| crystal | symmetry | system | functional | result |
|---|---|---|---|---|
| orthorhombic B2TiW | Amm2 | neutral tungsten-site vacancy, supercell of 28 atoms | PBEsol | density of states N(E) averaged over approximately EF ± 0.4 eV 0.291 states/eV per atom |
| Ca2Zn3Ga4Si | C222 | Cd substituting for Ga (site 3 of 3), 1 in 12 | HISS | density of states N(E) averaged over approximately EF ± 0.4 eV 0.193 states/eV per atom |
| Sc3GeTe2 | C2/c | Si substituting for Ge, 1 in 6 | HSE06 | density of states N(E) averaged over approximately EF ± 0.4 eV 0.316 states/eV per atom |
| tetragonal Ag15InSn4 | P4/mmm | neutral indium interstitial, supercell of 40 atoms | vdW-DF3-opt1 | density of states N(E) averaged over approximately EF ± 0.4 eV 0.323 states/eV per atom |
| Cu4Al3 | R3 | - | rev-vdW-DF2 | density of states N(E) averaged over approximately EF ± 0.4 eV 0.293 states/eV per atom |
| rhombohedral CN7Ti7V | R3m | - | TM | density of states N(E) averaged over approximately EF ± 0.4 eV 0.437 states/eV per atom |
| orthorhombic Al4Pt2TiW | Pmm2 | - | LAK | density of states N(E) averaged over approximately EF ± 0.4 eV 0.465 states/eV per atom |
| rhombohedral MnNiSTe | R3m | neutral nickel-on-sulfur antisite, supercell of 28 atoms | rVV10 | density of states N(E) averaged over approximately EF ± 0.4 eV 0.622 states/eV per atom; spin polarization P close to the Fermi level 28.52 %; total spin moment ms of the cell 24.95 μB; max. atomic spin moment ms 3.619 μB |